Simulation summary

* rhodium metal [Fm-3m], randomly distributed Ag_Rh substitutional defects, concentration of 5.8 per 100 host sites: PBEsol typical nearest-neighbour Ag–Ag separation 3.41 Å, typical separation of Ag from its nearest Rh neighbour 2.70 Å, typical nearest-neighbour Rh–Rh separation 2.64 Å